Q: What does DFT (r2SCAN) give for an In atom (bonded to 4 O and 1 H; to 5 O without the defect; 2.06 Å from the defect) at an O vacancy holding one H (charge +1; as H on metal; the missing O was bonded to 1 In, 1 Ga and 2 Zn; nearest metals Zn at 1.8 Å, In at 2.2 Å, Zn at 2.3 Å, Zn at 3.0 Å and Ga at 3.1 Å) in a-InGaZnO4 obtained at a quenching rate of 3 K ps⁻¹ (remark: such values missed their lab check, which had only other elements; a learned potential made the glass)?
A: The quadrupole coupling C_Q of ¹¹⁵In is -204 MHz and the field-gradient asymmetry η is 0.41.